## KRbLaYTeS₃ [#6]
HISS results
calculated band gap: 2.86 eV